Simulation summary

An In atom (bonded to 5 O at 2.08 to 2.17 Å; 5.2 Å from the defect's centre; 1.2 Å into the amorphous InGaZnO4 from the interface) at an O vacancy with added H (charge +3; 2.4 Å into the amorphous InGaZnO4 from the interface) in a stack of atomistic model 2 of the all-amorphous SiO2-on-InGaZnO4 stack was studied in PBEsol ΔSCF on HSE06 geometries (remark: atoms' shifts narrowly missed their lab check; one small model of the interface; includes a wider rearrangement of the stack; an unsure alignment; atoms move off their sites; the passivant doesn't stay bonded at the defect), where its core-level In 3d binding-energy shift (relative to the same atom without the defect) equals 0.25 eV, its initial-state part of the In 3d shift (relative to the same atom without the defect) equals 0.28 eV and its final-state (screening) part of the In 3d shift (relative to the same atom without the defect) equals -0.03 eV. A random atom in indium zinc oxide (amorphous, 1 In per 3 Zn) (in the absence of defects) was studied in HSE06 ΔSCF on r²SCAN geometries (remark: not checked against measurements; a learned potential made the glass), where its core-level In 3d binding-energy shift (relative to its element's mean in the defect-free film, mean over 14 sites) equals 0.02 eV, its core-level In 3d binding-energy shift (relative to its element's mean in the defect-free film, lowest of 14 sites) equals -0.28 eV, its core-level In 3d binding-energy shift (relative to its element's mean in the defect-free film, highest of 14 sites) equals 0.44 eV, its scatter (1σ) of the core-level In 3d binding-energy shift (over 14 sites) equals 0.19 eV, its core-level In 3d binding-energy shift (relative to its element's mean in the defect-free film, mean over the 5 sites where it's bonded to 5 O) equals -0.03 eV and its core-level In 3d binding-energy shift (relative to its element's mean in the defect-free film, mean over the 9 sites where it's bonded to 6 O) equals 0.05 eV.